Simulation summary

formula	symmetry	system	theory	remark	result
chalcopyrite GaCuTe2	I-42d, No. 122	+1.5% uniaxial strain along [001]	DFT-PBE	-	energy relative to the unstrained cell 0.846 meV/atom; uniaxial stress, positive in tension 0.668 GPa
GeSiO4	C2, No. 5	+1% biaxial strain in the (010) plane	MACE-MPA-0 (machine-learned potential)	-	energy relative to the unstrained cell 0.897 meV/atom; mean in-plane stress, positive in tension 0.863 GPa
cubic perovskite AlLaO3	-	-3% uniaxial strain along [111]	TPSS	-	energy relative to the unstrained cell 12.88 meV/atom; uniaxial stress, positive in tension -12.51 GPa
Ga2In2PSb3	Amm2, No. 38	+1.6% biaxial strain in the (001) plane	DFT-PBE	-	energy relative to the unstrained cell 3.155 meV/atom; mean in-plane stress, positive in tension 0.978 GPa
Al2GaInO6	Cm, No. 8	-1% biaxial strain in the (010) plane	SevenNet-0 (machine-learned potential)	-	energy relative to the unstrained cell 1.991 meV/atom; mean in-plane stress, positive in tension -2.857 GPa
VMoCo2Si2	Pmn21	+1.5% biaxial strain in the (001) plane, other dimensions held	DFT-PBEsol	doubtful	energy relative to the unstrained cell 9.113 meV/atom
MoWS2Se2	P3m1, No. 156	-3.6% biaxial strain in the (0001) plane, other dimensions held	PBE+D3(BJ)	-	energy relative to the unstrained cell 42.87 meV/atom; mean in-plane stress, positive in tension -11.02 GPa
ZnHgS2	P63mc, No. 186	+2.25% uniaxial strain along [1-100], other dimensions held	PET-OMAD-S+D3(BJ) (machine-learned potential)	-	energy relative to the unstrained cell 3.146 meV/atom; uniaxial stress, positive in tension 2.075 GPa